| compound | symmetry | functional | remark | result |
|---|---|---|---|---|
| Ag2Po | P21/c | r2SCAN | - | electronic DOS at the Fermi energy 0.058 per eV per atom |
| Ti3SiN2 | P63/mmc | r2SCAN | - | width of the photon-energy range with hyperbolic dispersion 0.00 eV; average interband ε₂ between 800 and 2500 nm 58 |
| TaNi15Sb4 | P4/mmm | r2SCAN | - | volume per atom 12.5 Å^3/atom |
| Nd4GeO8 | Pnma | HSE06 | 4f levels left out | computed lowest direct bandgap 5.16 eV |
| Rb3CdNp2O9 | P3m1 | r2SCAN+U | - | mean Bader atomic volume of rubidium 22.1 Å^3; mean Bader atomic volume of cadmium 14.6 Å^3; mean Bader atomic volume of neptunium 13.6 Å^3; mean Bader atomic volume of oxygen 14.3 Å^3 |
| Tl2AgFeF6 | R-3 | r2SCAN+U | - | enthalpy of formation -2.12 eV atom⁻¹ |
| MgRh3O6 | P2/m | r2SCAN | - | enthalpy of formation -1.26 eV atom⁻¹ |
| CsCaAlTe3 | Cmcm | r2SCAN+rVV10 | - | E_above_hull 27 meV atom⁻¹; cohesive energy of the solid 3.66 eV atom⁻¹; ρ_calc 4.32 g cm⁻³; formation energy per atom including spin-orbit coupling -1.274 eV atom⁻¹ |
| Li2NiTiO4 | P2/m | r2SCAN+U | - | volume per atom 9.0 Å^3/atom |
| Mn2VAl | P4/mmm | r2SCAN | - | plasma frequency ωp 4.43 eV; RMS Fermi velocity 5.31 ×10⁵ m/s; product of electrical resistivity ρ and carrier mean free path λ 14.0 ×10⁻¹⁶ Ω m²; minimum plasma energy ħω_p 4.25 eV; largest principal plasma frequency 4.52 eV; ρ × λ (best axis) 13.3 ×10⁻¹⁶ Ω m² |
| Th5Sc3 | P4/mmm | r2SCAN | - | volume per atom 29.6 Å^3/atom |
| ZrTaP | Pnma | r2SCAN | - | modulus of elasticity in shear 110 GPa; Young modulus 276 GPa; Poisson's ratio ν 0.26; ρ_calc 9.90 g cm⁻³; bulk modulus of elasticity 190 GPa; A^U 0.36 |
| Ba2USe2S2 | I4/mmm | r2SCAN+rVV10 | - | abs(m_spin) on U (SOC) 1.66 μB; spin contribution to the total magnetic moment with SOC 1.85 μB per formula unit |
| HfNi4Ag | F-43m | r2SCAN | - | reflectivity at 450 nm 48 %; reflectivity at 550 nm 60 %; reflectivity at 633 nm 69 %; reflectivity at 650 nm 68 % |
| LaPoI | Pmmn | r2SCAN shifted to the HSE06 gap with spin–orbit coupling | - | computed onset energy in excess of the band gap Eg 0.39 eV; absorption threshold for vertical transitions at α = 10 μm⁻¹ 2.16 eV; α_dir(589 nm) 5.9 per μm; ideal PCE at 0.5 μm absorber thickness (direct transitions only) 18.4 % |
| La5Zr3N8 | R-3m | r2SCAN | - | computed VBM–CBM gap 0.00 eV |
| CeRu2Ge2 | I4/mmm | r2SCAN | - | closest Ru–Ge contact distance 2.43 angstrom; closest Ce–Ru contact distance 3.28 angstrom |
| KSrRhCl6 | P-31c | r2SCAN+rVV10 | - | me* 17.00 m_e |
| W2Pd3Pt4 | C2/m | r2SCAN | - | absorption cross section per unit volume of a small sphere in water from 400 to 700 nm 6.3 μm²/μm³; absorption cross section per unit volume of a small sphere in water from 700 to 1350 nm 2.8 μm²/μm³ |
| MgZrGe | Pnma | r2SCAN | - | unscreened free-electron (Drude) plasma energy 2.59 eV; lowest bare plasma energy over all polarisations 2.29 eV; lowest volume plasmon energy Ep 15.99 eV; absorptance averaged over the solar spectrum in the opaque limit 48 %; visible light transmittance of a 10 nm film 26 %; width of the photon-energy range with hyperbolic dispersion 0.00 eV |
| Ti4C3P | R-3m | r2SCAN | - | plasma frequency ωp 3.82 eV; RMS Fermi velocity 5.48 ×10⁵ m/s; product of electrical resistivity ρ and carrier mean free path λ 18.6 ×10⁻¹⁶ Ω m²; minimum plasma energy ħω_p 1.03 eV; largest principal plasma frequency 4.62 eV; ρ × λ (best axis) 12.7 ×10⁻¹⁶ Ω m² |
| Hf4Cr2In5 | P2/m | r2SCAN | - | abs(m_spin) on Cr (SOC) 2.67 μB; spin contribution to the total magnetic moment with SOC 4.85 μB per formula unit |
| Ca2CdTeO6 | P21/c | r2SCAN | - | me* 0.44 m_e |
| ordered PuI0.5Cl1.5 | C2/m | r2SCAN+rVV10 | - | density of states at the Fermi level with spin-orbit coupling 0.45 per eV per atom |